{"formula": "(11-20)-oriented CoAs2O6 surface", "sg": "P-31m, trigonal", "case": "4.8-Å-thick slab", "xc": "DFT (PBEsol)", "remark": "not the ground state", "surface energy [J/m²]": 1.07}
{"formula": "TiNbNi", "sg": "Ima2", "xc": "DFT (PBEsol)", "formation energy [eV per atom]": -0.26}
{"formula": "Na2ZnSnSSe3", "sg": "Cm, monoclinic", "xc": "DFT (PBEsol)", "remark": "doubtful: the gap is so narrow that the bands may be inverted", "hole mass (harmonic mean over directions) [m_e]": 0.879}
{"formula": "V2CGe", "sg": "R3m, rhombohedral", "case": "neutral vanadium vacancy (site 1 of 2), 28-atom supercell, referenced to the pure elements", "xc": "hybrid DFT (HSE06)", "remark": "doubtful: it includes the strain energy of another functional's geometry", "formation energy [eV]": 3.00}
{"formula": "Au5In8Sb2", "sg": "Cm, monoclinic", "case": "neutral indium vacancy (site 3 of 8), 45-atom supercell, referenced to the pure elements", "xc": "hybrid DFT (HSE06)", "remark": "doubtful: it includes the strain energy of another functional's geometry", "formation energy [eV]": 0.51}
{"formula": "Sn5Si3C4Ge4", "sg": "Cm, monoclinic", "xc": "mBEEF", "remark": "doubtful: it includes the strain energy of another functional's geometry", "energy of mixing from Si2CGe and Sn2CGe in the Pmc21 structure [meV/atom]": -32.81}
{"formula": "Pt2CuZn", "sg": "I4/mmm", "case": "(100) surface, 4.0 Å film", "xc": "hybrid DFT (HSE06)", "work function [eV]": 5.13}
{"formula": "In6N2PAs3", "sg": "P1", "case": "neutral P-on-As antisite (site 2 of 3), 24-atom cell, from the pure elements", "xc": "DFT (PBEsol)", "formation energy [eV]": -0.05}
{"formula": "RhMn2NiSe8", "sg": "C2/m, monoclinic", "xc": "hybrid DFT (HSE06)", "remark": "not the ground state", "density of states within about 0.4 eV of the Fermi level [states/eV per atom]": 0.248, "spin polarisation near the Fermi level [%]": 46.81, "largest spin moment on one atom [μB]": 3.685}
{"formula": "ordered Ge0.125Si0.875", "sg": "R-3m, rhombohedral", "case": "antimony atom occupying a germanium lattice site, biaxially strained by +0.8% in the (0001) plane ({111} in cubic notation), substituted fraction 1/4", "xc": "hybrid DFT (HSE06)", "density of states within about 0.4 eV of the Fermi level [states/eV per atom]": 0.367}
{"formula": "Y5Ir2", "case": "thin (001)-oriented layer, approximately 7 Å thick, with Ru on the outermost Ir sites", "xc": "DFT (PBEsol)", "mean distance to the nearest neighbour [Å]": 2.682, "height between the outermost atoms [Å]": 5.775, "distance from a replaced site to the nearest atom of the rest of the film [Å]": 2.570}
{"formula": "Ba2MnB2O6", "sg": "C2/m, monoclinic", "xc": "r2SCAN+rVV10", "remark": "not the ground state; doubtful: it includes the strain energy of another functional's geometry", "formation energy [eV per atom]": -2.87}
{"formula": "Al3As2Sb", "sg": "P6_3mc, hexagonal", "xc": "MACE-MPA-0+D3(BJ) (machine-learned potential)", "remark": "without LO-TO splitting", "highest zone-center phonon [cm⁻¹]": 364}
{"formula": "K3Mg2ZnAs3O12", "sg": "C2, monoclinic", "xc": "MACE-MPA-0 (machine-learned potential)", "shear modulus (Hill average) [GPa]": 18.37, "Young's modulus (Hill average) [GPa]": 48.76, "highest zone-centre vibration of the computed cell [cm⁻¹]": 870.6, "energy of mixing from KMgAsO4 and KZnAsO4 in the I-4 structure [meV/atom]": 0.300, "Poisson's ratio (Hill average)": 0.327, "longitudinal speed of sound in a polycrystal [km/s]": 5.042}
{"formula": "LaCuO3", "sg": "Ama2, orthorhombic", "case": "calcium atom occupying a lanthanum lattice site, substitution level 1/8", "xc": "PET-OMat-S+D3(BJ) (machine-learned potential)", "substitution energy [eV]": 3.36}
{"formula": "delafossite PtCoO2", "case": "magnesium atom occupying a platinum lattice site, substitution level 1/7", "xc": "DFT (PBEsol)", "substitution energy [eV]": -2.41}
{"formula": "K3NaS2O8", "sg": "P-3m1", "case": "neutral S vacancy, 28-atom cell", "xc": "DFT (PBEsol)", "mean outward shift of the defect site's first shell of neighbours [Å]": -0.211, "largest shift of a host atom [Å]": 0.365}
{"formula": "Ta5B2P", "sg": "Fmmm", "case": "neutral Ta vacancy (4-fold site), 32-atom cell, from the pure elements", "xc": "hybrid DFT (HSE06)", "remark": "doubtful: it includes the strain energy of another functional's geometry", "formation energy [eV]": 3.43}
{"formula": "Cs3ClBr2", "sg": "P-3m1, trigonal", "case": "neutral antisite bromine on the chlorine sublattice, 24-atom supercell, referenced to the pure elements", "xc": "MACE-MPA-0+D3(BJ) (machine-learned potential)", "formation energy [eV]": 0.28}
{"formula": "ordered CuS0.5Te0.5", "sg": "I-42d, tetragonal", "xc": "PET-OMAD-S (machine-learned potential)", "remark": "without LO-TO splitting", "highest zone-center phonon [cm⁻¹]": 324}
{"formula": "GaAl5N5P", "sg": "R3", "case": "Ge substituting for Al (site 1 of 3), 1 in 10", "xc": "DFT (r2SCAN)", "substitution energy [eV]": 4.06}
{"formula": "NiCo2O4", "sg": "I4_1/amd, tetragonal", "case": "platinum atom occupying a nickel lattice site, substitution level 1/4", "xc": "DFT (PBEsol)", "substitution energy [eV]": 2.92}
{"formula": "Ni2CuAl4", "sg": "R-3m, rhombohedral", "xc": "MACE-MPA-0 (machine-learned potential)", "elastic constant C44 [GPa]": 60.90, "Poisson's ratio (Hill average)": 0.286, "longitudinal speed of sound in a polycrystal [km/s]": 6.623, "transverse speed of sound in a polycrystal [km/s]": 3.627, "elastic Debye temperature [K]": 506.2}
{"formula": "Sc2Bi3SbTe9", "sg": "P1, triclinic", "case": "neutral antisite antimony on the bismuth sublattice (site 3 of 3), 30 atoms per supercell", "xc": "HSE06+D3(BJ)", "calculated widest gap near the Fermi level [eV]": 1.316, "calculated gap between filled and empty levels [eV]": 1.316}
{"formula": "Zr4GaPN2", "sg": "P-6m2", "case": "(11-20) surface, 8.3 Å film", "xc": "DFT (LDA)", "remark": "doubtful: it includes the strain energy of another functional's geometry", "surface energy [J/m²]": 2.15}
{"formula": "ordered SrMg0.25Zn0.75", "sg": "Pmm2, orthorhombic", "case": "zirconium atom occupying a strontium lattice site (next to 7 Zn), substitution level 1/16", "xc": "PET-OMat-S (machine-learned potential)", "substitution energy [eV]": 1.42}
{"formula": "Ti6O", "sg": "C2/m, monoclinic", "case": "boron atom occupying an oxygen lattice site, substitution level 1/4", "xc": "DFT (r2SCAN)", "density of states within about 0.4 eV of the Fermi level [states/eV per atom]": 0.817}
{"formula": "Ti5GeSi2", "sg": "Fmmm, orthorhombic", "case": "neutral interstitial nitrogen atom, 32 atoms per supercell", "xc": "r2SCAN+SOC", "density of states within about 0.4 eV of the Fermi level [states/eV per atom]": 0.871}
{"formula": "(110)-oriented LiPF6 surface", "sg": "Fm-3m, cubic", "case": "12.9-Å-thick slab", "xc": "HISS", "remark": "doubtful: it includes the strain energy of another functional's geometry", "surface energy [J/m²]": 0.20}
{"formula": "HfTi4NbN6", "sg": "Pm, monoclinic", "case": "neutral nitrogen vacancy (next to 1 Hf and 5 Ti), 24 atoms per supercell", "xc": "TASK", "density of states within about 0.4 eV of the Fermi level [states/eV per atom]": 0.370}
{"formula": "(100)-oriented ThCr2Si2-type SrCo2Si2 surface", "case": "3.9-Å-thick slab", "xc": "DFT (r2SCAN)", "mean distance to the nearest neighbour [Å]": 2.423, "distance between the film's outermost nuclei [Å]": 2.380, "shortest distance between two atoms [Å]": 2.266}
{"formula": "(11-20)-oriented Fe3Co2Ni surface", "sg": "P3m1, trigonal", "case": "6.1-Å-thick slab", "xc": "HISS", "remark": "not the ground state; doubtful: the cells may be in different spin or electronic states, so their differences needn't come from the stated change", "density of states within about 0.2 eV of the Fermi level [states/eV per atom]": 0.167, "spin polarisation near the Fermi level [%]": 33.23}